Computed values

Formula, Space group, System, Functional, Lattice constant a [Å], Mean distance from the doped site to its 12 nearest neighbours [Å], Change in volume per atom [%]
cubic palladium, No. 225, "substitutional arsenic, 1 in every 27 substituted", r2SCAN, 3.907, 2.748, 0.090